formula & space group & case & method & result \\
\hline
Cu2O (cuprous oxide) & Fd-3m, #227 & temperature: 600, bands: hse06, doping: 21 & Boltzmann transport at a constant relaxation time (r²SCAN's bands fitted to HSE06's, with spin-orbit coupling) & Seebeck coefficient at 600 K and an electron concentration of 10²¹ cm⁻³ in the constant relaxation time approximation -59 μV/K; m*_cond (n-type, n = 10²¹ cm⁻³, T = 600 K) 1.08 m0; Fermi surface complexity factor at an electron concentration of 10²¹ cm⁻³ and 600 K 0.9; maximum n-type power factor at 600 K (τ = 10 fs) 11.8 μW/(cm K²); n-type PF_max (best axis, 600 K, τ = 10 fs) 11.8 μW/(cm K²); n-type PF_best/PF_worst at 600 K and the optimal doping for the best axis 1.0 \\
AgGe2SbTe4 & R-3m & temperature: 600, bands: hse06, doping: 21 & Boltzmann transport at a constant relaxation time (r²SCAN's bands fitted to HSE06's, with spin-orbit coupling) & Seebeck coefficient at 600 K and an electron concentration of 10²¹ cm⁻³ in the constant relaxation time approximation -82 μV/K; m*_cond (n-type, n = 10²¹ cm⁻³, T = 600 K) 0.26 m0; Fermi surface complexity factor at an electron concentration of 10²¹ cm⁻³ and 600 K 13.3; maximum n-type power factor at 600 K (τ = 10 fs) 89.2 μW/(cm K²); n-type PF_max (best axis, 600 K, τ = 10 fs) 102.7 μW/(cm K²); n-type PF_best/PF_worst at 600 K and the optimal doping for the best axis 1.2 \\
K3SbS3 (potassium thioantimonite) & P2_13, #198 & temperature: 600, bands: hse06, doping: 21 & Boltzmann transport at a constant relaxation time (r²SCAN's bands fitted to HSE06's, with spin-orbit coupling) & Seebeck coefficient at 600 K and an electron concentration of 10²¹ cm⁻³ in the constant relaxation time approximation -144 μV/K; m*_cond (n-type, n = 10²¹ cm⁻³, T = 600 K) 3.17 m0; Fermi surface complexity factor at an electron concentration of 10²¹ cm⁻³ and 600 K 0.9; maximum n-type power factor at 600 K (τ = 10 fs) 19.9 μW/(cm K²); n-type PF_max (best axis, 600 K, τ = 10 fs) 19.9 μW/(cm K²); n-type PF_best/PF_worst at 600 K and the optimal doping for the best axis 1.0 \\
Ag3PSe4 & C2 & temperature: 600, doping: 21 & a constant relaxation time in r²SCAN with spin-orbit coupling & Seebeck coefficient at 600 K and an electron concentration of 10²¹ cm⁻³ in the constant relaxation time approximation -83 μV/K; Seebeck coefficient at 600 K and a hole concentration of 10²¹ cm⁻³ in the constant relaxation time approximation 164 μV/K \\
CsScSe2 & R-3m, #166 & temperature: 600, doping: 21 & a constant relaxation time in r²SCAN & Seebeck coefficient at 600 K and an electron concentration of 10²¹ cm⁻³ in the constant relaxation time approximation -91 μV/K; Seebeck coefficient at 600 K and a hole concentration of 10²¹ cm⁻³ in the constant relaxation time approximation 80 μV/K \\
As2S3 & P31 & temperature: 600, bands: hse06, doping: 21 & Boltzmann transport at a constant relaxation time (r²SCAN's bands fitted to HSE06's, with spin-orbit coupling) & Seebeck coefficient at 600 K and an electron concentration of 10²¹ cm⁻³ in the constant relaxation time approximation -95 μV/K; m*_cond (n-type, n = 10²¹ cm⁻³, T = 600 K) 1.08 m0; Fermi surface complexity factor at an electron concentration of 10²¹ cm⁻³ and 600 K 2.0; maximum n-type power factor at 600 K (τ = 10 fs) 27.0 μW/(cm K²); n-type PF_max (best axis, 600 K, τ = 10 fs) 36.9 μW/(cm K²); n-type PF_best/PF_worst at 600 K and the optimal doping for the best axis 1.7 \\
Rh3IrP4Te4 & R3 & temperature: 600, bands: hse06, doping: 21 & Boltzmann transport at a constant relaxation time (r²SCAN's bands fitted to HSE06's, with spin-orbit coupling) & Seebeck coefficient at 600 K and an electron concentration of 10²¹ cm⁻³ in the constant relaxation time approximation -124 μV/K; m*_cond (n-type, n = 10²¹ cm⁻³, T = 600 K) 1.23 m0; Fermi surface complexity factor at an electron concentration of 10²¹ cm⁻³ and 600 K 2.6; maximum n-type power factor at 600 K (τ = 10 fs) 35.3 μW/(cm K²); n-type PF_max (best axis, 600 K, τ = 10 fs) 38.2 μW/(cm K²); n-type PF_best/PF_worst at 600 K and the optimal doping for the best axis 1.3 \\